When MnAu2Ag6 (space group C2/m, #12) is calculated with SevenNet-l3i5 (machine-learned potential), the bulk modulus is 102 GPa. When La4Y2C3Se3 (space group C2/m, #12) is calculated with PET-OMat-S (machine-learned potential), the bulk modulus is 79 GPa. We ran PET-OMat-S (machine-learned potential) on Sr4BiBr5 (space group C2/m, #12) and found that its bulk modulus is 8 GPa. We ran MACE-MPA-0 (machine-learned potential) on SrSc4Ni5 (space group P4/mmm, #123) and found that its bulk modulus is 77 GPa. We ran PBEsol on Ag8P (space group I4/mmm, #139) and found that its bulk modulus is 119 GPa. We ran SevenNet-l3i5 (machine-learned potential) on HfZr2Ga2 (space group P4/mbm) and found that its bulk modulus is 123 GPa. We ran SevenNet-l3i5 (machine-learned potential) on NaAgPbSe2 (space group P2/c, #13) and found that its bulk modulus is 19 GPa. When Rh4Co6NiRu (space group P-1) is calculated with SevenNet-l3i5 (machine-learned potential), the bulk modulus is 233 GPa. When InAl3P2As2 (space group Cm) is calculated with r2SCAN, the bulk modulus is 78 GPa. We ran MACE-MPA-0+D3(BJ) (machine-learned potential) on SiTe (space group Cmc2_1, #36) and found that its bulk modulus is 28 GPa. We ran MACE-MPA-0 (machine-learned potential) on Sc3Co2Zn (space group P4/mmm, #123) and found that its bulk modulus is 92 GPa. When Zn4Al3 (space group P6_3/m, #176) is calculated with PBEsol, the bulk modulus is 81 GPa.